| compound | system | functional | remark | core-level S 2p binding-energy shift (relative to the same atom without the defect) [eV] |
|---|---|---|---|---|
| HfO2 (amorphous) on MoS2 (monolayer) | S atom (bonded to 3 Mo at 2.35 to 2.37 Å; 3.1 Å from the defect's centre; 1.5 Å into the monolayer MoS2 from the other interface) at an S vacancy (charge -1; spin moment 1 μB; 1.5 Å into the monolayer MoS2 from the interface) in a stack | PBEsol ΔSCF on HSE06+D3(BJ) geometries | atoms' shifts narrowly missed their lab check; one small model of the interface; the mean of any spin-split line | -0.46 |